Simulation summary

1. amorphous SiO2, one CO2 molecule, at one cell's lowest site, centred 2.8 Å from the nearest atom of the undisturbed glass, closest contact C to O 2.84 Å, at rest: r2SCAN+rVV10 (remark: a learned potential made the glass) molecular Bader charge -0.01 e, max. bond length (molecule) 1.170 Å, displacement of the most displaced atom of the amorphous host 0.08 Å, glass strain energy 0.02 eV